First-principles data

## zircon-type ZrSiO4, Y_Zr–Al_Si center, charge -1, spin 1/2, about Cs symmetry, nucleus: Al with 4 O at 1.70 to 1.80 Å, part of the defect, 1.8 Å from the atom with the most spin
r2SCAN on HSE06 geometries results
remark: the isotropic part lacks core polarization
²⁷Al isotropic hyperfine coupling constant: -24.4 MHz
²⁷Al anisotropic hyperfine constant b (A∥ = a + 2b): 1.21 MHz

## sapphire (aluminum oxide), O_i–Si_Al center, charge 0, spin 1/2, about C1 symmetry, nucleus: Al with 6 O at 1.83 to 2.06 Å, 2.31 Å from the atom with the most spin
HSE06 results
remark: this charge is never the stable one; the isotropic part lacks core polarization
²⁷Al isotropic hyperfine coupling constant: -20.1 MHz
²⁷Al anisotropic hyperfine constant b (A∥ = a + 2b): 0.85 MHz

## wurtzite AlN (P63mc), Be on Al's site next to a vacancy of N, charge -1, spin 1/2, about Cs symmetry, nucleus: Al with 3 N at 1.90 to 1.91 Å, with the most spin
PBEsol on HSE06 geometries results
remark: the isotropic part lacks core polarization
²⁷Al isotropic hyperfine coupling constant: 405 MHz
²⁷Al anisotropic hyperfine constant b (A∥ = a + 2b): 21.8 MHz

## rutile SnO2 (P42/mnm), Al on Sn's site next to Ga on Sn's site, charge -1, spin 1/2, about Cs symmetry, nucleus: Al with 6 O at 1.87 to 2.09 Å, part of the defect, 2.09 Å from the atom with the most spin
PBEsol on HSE06 geometries results
remark: the isotropic part lacks core polarization
²⁷Al isotropic hyperfine coupling constant: -14.1 MHz
²⁷Al anisotropic hyperfine constant b (A∥ = a + 2b): 0.49 MHz

## 4H-silicon carbide, Cl_C–Al_Si center, 4H polytype, charge -1, spin 1/2, on the hexagonal site of C and the quasi-cubic site of Si, about C1 symmetry, nucleus: Al with 3 C at 1.92 to 1.93 Å and 1 Cl at 2.25 Å, part of the defect, 3.8 Å from the atom with the most spin
DD-PBE0 on HSE06 geometries results
remark: the isotropic part lacks core polarization
²⁷Al isotropic hyperfine coupling constant: 0.19 MHz
²⁷Al anisotropic hyperfine constant b (A∥ = a + 2b): 0.15 MHz

## ordered Hf0.5Zr0.5O2 (Pc, No. 7), W_Hf–Al_Zr center, polar orthorhombic phase, Hf and Zr in alternate (001) planes, charge -2, spin 3/2, about C1 symmetry, nucleus: Al with 6 O at 1.87 to 2.08 Å, part of the defect, 3.62 Å from the atom with the most spin
HSE06 results
remark: the isotropic part lacks core polarization
²⁷Al isotropic hyperfine coupling constant: 12.1 MHz
²⁷Al anisotropic hyperfine constant b (A∥ = a + 2b): 0.82 MHz

## h-BN (P63/mmc), Al on B's site next to Al on B's site, at the measured lattice, charge +1, spin 1/2, about C2 symmetry, nucleus: Al with 4 N at 1.75 to 2.02 Å, part of the defect, 1.8 Å from the atom with the most spin, mean of 2 alike
DD-PBE0 on HSE06 geometries results
remark: the isotropic part lacks core polarization
²⁷Al isotropic hyperfine coupling constant: -36.8 MHz
²⁷Al anisotropic hyperfine constant b (A∥ = a + 2b): 3.03 MHz

## hafnon (hafnium orthosilicate), Si_Hf–Al_Si center, charge 0, spin 1/2, about C1 symmetry, nucleus: Al with 4 O at 1.73 to 1.87 Å, part of the defect, 1.87 Å from the atom with the most spin
HSE06 results
remark: a lower, rearranged state exists; the isotropic part lacks core polarization
²⁷Al isotropic hyperfine coupling constant: -12.5 MHz
²⁷Al anisotropic hyperfine constant b (A∥ = a + 2b): 0.82 MHz

## monoclinic ZrO2 (P21/c), Al on Zr's site next to interstitial H, charge +1, spin 1/2, about C1 symmetry, nucleus: Al with 6 O at 1.88 to 2.17 Å, part of the defect, 2.95 Å from the atom with the most spin
HSE06 results
remark: a lower, rearranged state exists; the isotropic part lacks core polarization
²⁷Al isotropic hyperfine coupling constant: -1.44 MHz
²⁷Al anisotropic hyperfine constant b (A∥ = a + 2b): 0.55 MHz